First-principles data

* V₇Co (space group Im3̄m): PET-OMat-S (machine-learned potential) lowest optical phonon frequency at Γ (imaginary shown as negative) 122.4 cm-1
* V3WNi3Si5 (space group R3m): MACE-MPA-0 (machine-learned potential) lowest optical phonon frequency at Γ (imaginary shown as negative) 65.98 cm-1
* AsNO (space group Cc), cell parameters taken from PNO: HSE06 theoretical VBM–CBM gap 4.40 eV
* Zr₂Ti₂Au (space group Cmmm): SOGGA enthalpy of formation -0.18 eV atom⁻¹
* Mo2Cu3Ni3 (space group P-6m2): r2SCAN-L (remark: doubtful: it includes the strain energy of another functional's geometry) enthalpy of formation 0.21 eV atom⁻¹
* BeCd6Te7 (space group R3): r2SCAN conduction-band effective mass 0.11 m_e
* Co₂Fe₂PtNi₃ (space group I4mm): WC mean density of states in a window of roughly ±0.2 eV centred on EF 0.861 states/eV per atom, spin polarization near EF -68.67 %, largest local spin magnetic moment μ_spin 2.725 Bohr magnetons
* Ru4CoAu4 (space group I4/mmm), -2.4% biaxial strain in the (100) plane: HSE06 theoretical VBM–CBM gap 0.00 eV
* NbCrMo6 (space group P4/mmm): PET-OMat-S (machine-learned potential) average volume per atom 15.6 Å³/atom
* Ti₃Nb₃CN₅ (space group P3m1): HSE06 theoretical VBM–CBM gap 0.00 eV
* LaScAl₂O₆ (space group P4/mmm): PBEsol conduction-band effective mass 0.74 m_e
* Au2Pb5 (space group R-3m): r2SCAN mean density of states in a window of roughly ±0.2 eV centred on EF 0.517 states/eV per atom, Hill shear modulus 6.36 GPa, Hill-averaged Young's modulus 18.33 GPa, stiffness matrix element C11 61.58 GPa, stiffness matrix element C12 48.02 GPa, stiffness matrix element C13 50.94 GPa
* CoCu (space group P3̄m1), under 5 GPa: PBEsol average volume per atom 10.6 Å³/atom
* tetragonal TaRu: LDA optical reflectivity at a wavelength of 589 nm 50.81 %, n(589 nm) 3.858, extinction coefficient at 589 nm 2.788, n(193 nm) 1.331, extinction coefficient at 193 nm 3.003
* BaScAgTe3 (space group Cmcm): PBEsol theoretical direct band gap 0.481 eV
* GeSi₇ (space group P4̄m2): PET-OMAD-S (machine-learned potential) K0 85 GPa